r2SCAN predicts that an extra Co atom in borophosphosilicate glass with three B and two P to 14 Si (charge +2, mean over cells' lowest sites) (remark: this method missed its lab check; the glass is a bond-switching model) has a d$_{NN}$ of Co of 1.89 Å.

r2SCAN predicts that an interstitial Co atom in a-SiO$_{2}$ with an OH:Si ratio of 1:6 (charge state 0, averaged over the lowest-energy site in each cell) (remark: this method missed its lab check; the glass is a bond-switching model) has a d$_{NN}$ of Co of 1.74 Å.

r2SCAN predicts that amorphous Zn$_{2}$SiO$_{4}$ with one added Co atom (charge state +1, averaged over the lowest-energy site in each cell) (remark: this method missed its lab check; a learned potential made the glass; charge or spin leaves the guest in some cells) has a d$_{NN}$ of Co of 1.94 Å.